[r2SCAN+rVV10] C6H18Cl2N2O2 (space group No. 2): bulk over shear modulus = 2.60, longitudinal sound speed = 4.32 km/s, transverse sound speed = 2.18 km/s, mean sound speed = 2.44 km/s, Debye temperature = 356 K, minimum lattice thermal conductivity = 1.2 W/(m K)
[DFT (r2SCAN)] HfNb6Mo2 (space group C2/m): calculated band gap with spin-orbit coupling = 0.00 eV